First-principles data

Ba2SrHf3O9 (P4/mmm); PBE+U (remark: doubtful); hole mass (harmonic mean over directions) 1.315 m_e
ordered In0.25Ga0.375Al0.375N (Pm); HSE06@PBE; calculated smallest direct gap 2.225 eV